InSc2Zr (P4/mmm, tetragonal)
functional: r2SCAN
ρ: 5.34 g/cm^3
atomization energy per atom: 4.35 eV atom⁻¹
D(E_F): 0.677 per eV per atom

AlBRe (Cmcm, orthorhombic)
functional: r2SCAN+rVV10
ρ: 11.18 g/cm^3
decomposition energy (negative if stable): 222 meV per atom
atomization energy per atom: 6.20 eV atom⁻¹
D(E_F): 0.22 per eV per atom

CNb2S2 (R-3m, rhombohedral)
functional: r2SCAN
ρ: 5.28 g/cm^3
atomization energy per atom: 6.28 eV atom⁻¹
D(E_F): 0.162 per eV per atom

Cl2FSc (Immm, orthorhombic)
functional: r2SCAN
ρ: 2.46 g/cm^3
decomposition energy (negative if stable): 1 meV per atom

O3PdSe (P2_1/m, monoclinic)
functional: r2SCAN+rVV10
ρ: 5.16 g/cm^3
decomposition energy (negative if stable): 5 meV per atom
atomization energy per atom: 3.84 eV atom⁻¹

ScTcB4 (Cmmm)
functional: r2SCAN
ρ: 5.39 g/cm^3
decomposition energy (negative if stable): 54 meV per atom
atomization energy per atom: 6.50 eV atom⁻¹
D(E_F): 0.29 per eV per atom

AuBiMg (F-43m, cubic)
functional: r2SCAN
ρ: 9.74 g/cm^3
atomization energy per atom: 2.82 eV atom⁻¹
D(E_F): 0.192 per eV per atom

BLiO2 (I-42d, tetragonal)
functional: r2SCAN
ρ: 2.90 g/cm^3
decomposition energy (negative if stable): -25 meV per atom
atomization energy per atom: 5.92 eV atom⁻¹
lab value: BLiO2 (P21/c): density 2.18 g/cm³